First-principles data

* ordered CdTe0.75Se0.25 (P-43m), neutral Cd-site vacancy (V_Cd), 32-atom cell, from the pure elements: SevenNet-0 (machine-learned potential) energy of formation 1.61 eV
* Mo3CrN4 (P-6m2), neutral Mo-site vacancy (V_Mo) (site 1 of 2), 32-atom cell, from the pure elements: SevenNet-0 (machine-learned potential) energy of formation 1.29 eV
* rock-salt LiBr (Fm-3m), neutral Br-on-Li antisite, 54-atom cell, Li-rich: SevenNet-0 (machine-learned potential) energy of formation 7.07 eV
* ZrGe3O8 (Pmmm), neutral O-site vacancy (V_O) (site 1 of 4), 36-atom cell, from the pure elements: MACE-MPA-0+D3(BJ) (machine-learned potential) energy of formation 4.20 eV